With DFT-PBEsol, we obtain for the band of the Si-O stretch of OH bonded to Hf and Si (one mode per cell) at the reacting site before the step O-HfCl3* + N2H4 → O-HfCl2(NHNH2)* + HCl (earlier: HfCl4 binds at O-H and loses Cl as HCl) on hydroxylated α-cristobalite SiO2(101) (single silanols, 4.9 OH/nm²) (cell area 1.6 nm²) (remark: such values missed their lab check in r2SCAN+rVV10; less sure, as it couples to atoms that were held) a harmonic frequency of 807 cm-1.